First-principles data

At the r²SCAN level, Mg2CuAl (#194) shows a volume of 17.3 A^3/atom.